Crystal & Space group & Functional & Remark & Volume [Å³ per atom] \\
\hline
rhombohedral Cl$_6$In$_2$LaTl & R3 & PBEsol & - & 33.6 \\
RuAlGa & Fdd2 & HSE06 & - & 13.7 \\
hexagonal AgAl$_3$Ta$_2$ & P6$_3$/mmc & EAM (force field) & doubtful: it relaxed to a cell whose proportions differ from the given one's by over 8% & 17.2 \\
orthorhombic CaOS & Imm2 & MACE-MPA-0 (machine-learned potential) & doubtful: it relaxed to a cell whose proportions differ from the given one's by over 8% & 18.6 \\